## BaSn2Te3 (Pmc2_1)
PET-MAD-S 1.6 (machine-learned potential) results
formation energy: -0.85 eV per atom

## K4ZnSb2 (R-3m)
PBEsol results
shear modulus (Hill average): 5.81 GPa
Young's modulus (Hill average): 15.25 GPa
elastic constant C11: 24.58 GPa
elastic constant C12: 7.80 GPa
elastic constant C13: 5.92 GPa

## ordered ScTe0.5Se0.5 (R-3m), neutral tellurium self-interstitial, 28-atom cell
r2SCAN results
density of states within about 0.4 eV of the Fermi level: 0.579 states/eV per atom

## Cd4S3Te (Cm), (010) surface, 10.6 Å film
LDA results
remark: doubtful: it includes the strain energy of another functional's geometry
surface energy: 0.36 J/m²

## SbFeO2F2 (C2/c), Se substituting for O, 1 in 12
r2SCAN+rVV10 results
net spin moment of the cell: 0.000 μB
largest spin moment on one atom: 4.088 μB

## Sn3GeSSe7 (Cm), sheet, 2 layers
HSE06+D3 results
remark: doubtful
ionization energy: 6.41 eV

## Ba2LaCu5S6 (C2/m), nitrogen-on-sulfur substitution (3-fold site), 1 in 12
r2SCAN+D3(BJ) results
substitution energy: 3.15 eV

## Na4NpO5 (I4/m)
HSE06 results
remark: doubtful
computed widest gap near the Fermi level: 4.053 eV

## CdHg3ZnS5 (Cm)
r2SCAN+D3(BJ)-ATM results
computed widest gap near the Fermi level: 0.356 eV
computed gap between filled and empty levels: 0.356 eV

## MgP2 (Cmce)
r2SCAN results
lattice constant a: 7.448 Å
lattice constant b: 8.329 Å
lattice constant c: 10.89 Å

## AsSe2 (C2/m), sheet, 5 layers
rVV10 results
electron effective mass: 0.19 electron masses

## MgS2O7 (P-1)
HSE06 results
computed widest gap near the Fermi level: 7.940 eV
computed gap between filled and empty levels: 7.940 eV

## Zr2ZnIn, slab cut parallel to the (100) plane, about 11 Å thick ({110} on the underlying tetragonal axes)
r2SCAN results
work function: 3.91 eV

## Ba2LaHfO6 (C2/m), neutral hafnium self-interstitial, 30-atom cell
HSE06 results
remark: doubtful: the average over energy may be far from the value at the Fermi level itself, and can even change the other way
density of states within about 0.4 eV of the Fermi level: 0.086 states/eV per atom

## LiInF3, slab cut parallel to the (001) plane, about 13 Å thick (on the ordered crystal's own axes)
HSE06 results
work function: 5.41 eV

## hexagonal GeSb4Te7 (P-3m1), Ir substituting for Ge, 1 in 4
HSE06 results
computed widest gap near the Fermi level: 0.474 eV
computed gap between filled and empty levels: 0.000 eV
experimental value: GeSb4Te7 (amorphous): optical gap 0.5 eV (film, optical transmission)

## Ti3PdAl2, (100) film, about 10 Å thick ({110} on the underlying tetragonal axes), with Ga for the outermost Al
r2SCAN results
remark: doubtful
density of states within about 0.2 eV of the Fermi level: 0.692 states/eV per atom
spin polarisation near the Fermi level: 11.70 %
largest spin moment on one atom: 1.121 μB

## MgZr4InC2 (P-6m2), neutral magnesium vacancy, 32-atom cell
PBEsol results
density of states within about 0.4 eV of the Fermi level: 0.543 states/eV per atom

## TaMnTe2 (P2_1/c)
r2SCAN+D3(BJ) results
formation energy: -0.20 eV per atom

## CsCaCO3F (P-62m)
rMS-RPBEl results
computed widest gap near the Fermi level: 5.433 eV
computed gap between filled and empty levels: 5.433 eV

## CoCu3 (0 1 0) surface (C2/m), 6.1 Å film
HSE06 results
magnetic moment: 0.49 μB per atom

## Pd4Si (P4/nbm)
r2SCAN results
volume: 15.0 Å³ per atom

## V7Mo2 (C2/m), (100) surface, 17.9 Å film
HISS results
density of states within about 0.2 eV of the Fermi level: 0.780 states/eV per atom

## IrBiSb (1 0 0) surface (P2_1/c), 18.3 Å film
HSE06 results
remark: doubtful: it includes the strain energy of another functional's geometry
surface energy: 0.94 J/m²